[DFT-r2SCAN] SnTe3(001) surface [No. 129]: work function φ = 5.13 eV